First-principles data

HSE06 predicts that Y2SiMoO8 (I-4) has a calculated band gap of 3.8 eV.
r²SCAN+SOC predicts that Li3In (I4/mmm) (with the lattice vectors of Pd3In) has a calculated band gap of 0.0 eV.
PBEsol+DMFT predicts that WV2S2Se4 (P3m1) has a calculated band gap of 0.0 eV.
r2SCAN predicts that MgAl2O4 (Cmcm) has a calculated band gap of 6.2 eV.
r²SCAN+D3(BJ) predicts that C10H2F4O2S (P-1) has a calculated band gap of 3.2 eV.
PBEsol gives Ta2IrAl3 (P63/mmc) (at 8 GPa) a calculated band gap of 0.0 eV.
HSE06 gives PtSn4S8Se2 (P3m1) a calculated band gap of 1.1 eV.
rev-vdW-DF2 predicts that Zr2Pt2Se5Te3 (Pm) has a calculated band gap of 0.0 eV.
DD-RSH-CAM gives LiLa2TaO6 (P2_1/c) (+1.2% [100]/[010] shear strain) a calculated band gap of 6.9 eV.
HSE06 gives Ti2Cu3 (I4/mmm) (+0.75% [001]/[100] shear strain) a calculated band gap of 0.0 eV.
r²SCAN+rVV10 gives WSn2S6 (C2/m) (+2% strain applied along the [010] axis) a calculated band gap of 0.0 eV.
LAK predicts that Hf2Ti2MoIr3 (I-4m2) (under biaxial strain of +1% in the (001) plane) has a calculated band gap of 0.0 eV.
HSE06 gives K2In2IBr5 (P1) a calculated band gap of 2.1 eV.
HSE06 gives SrCu2O3 (Pmmn) (under biaxial strain of +1.6% in the (010) plane) a calculated band gap of 0.0 eV.
BLYP gives Pb5S2SeTe2 (I4mm) ((110) in-plane biaxial strain of +2.4%, no out-of-plane cell relaxation) a calculated band gap of 0.8 eV.
revPBE0 predicts that SnGe8Si3 (P3m1) has a calculated band gap of 0.9 eV.